Simulation summary

Q: What does MS-PBEl give for a neutral Si-on-Li antisite defect (Si_Li) in Li2IrSi3 in P63/mmc (36-site supercell)?
A: The average DOS within approximately ±0.4 eV of the Fermi level is 0.190 states/eV per atom.

Task: estimate the DFT (PBEsol) result for the (110) surface of ScHfIr2 in P4/mmm (4.4 Å film).
Answer: surface energy per unit area 1.9 J/m²

Task: estimate the r2SCAN+SOC result for a neutral Mg-on-Cu antisite defect (Mg_Cu) in MgCu2In in P63/mmc (relative to the pure elements, supercell of 32 atoms) (remark: doubtful: it includes the strain energy of another functional's geometry).
Answer: E_f 0.4 eV

Task: estimate the DFT (PBEsol) result for CeCuAl in P-62m.
Answer: formation energy from the elements -0.3 eV atom⁻¹

Task: estimate the r2SCAN meta-GGA result for the (010) surface of NbW in Amm2 (film 11.2 angstroms in thickness).
Answer: electron work function 3.8 eV

Task: estimate the HSE06 hybrid DFT result for substitutional C on the N site (C_N) (next to 1 Hf and 5 Ti) in ordered Hf0.25Zr0.5Ti1.25N in Pmm2 (sublattice concentration 1/12).
Answer: average DOS within approximately ±0.4 eV of the Fermi level 0.362 states/eV per atom

Task: estimate the r2SCAN meta-GGA result for the (100) surface of Ir2Pt in I4/mmm (8.2 Å film).
Answer: electron work function 5.1 eV

Task: estimate the HISS result for a sheet of TeSe2 in C2 (1 layer).
Answer: theoretical direct band gap 3.093 eV and hole eff. mass (directional harmonic avg.) 1.318 m_0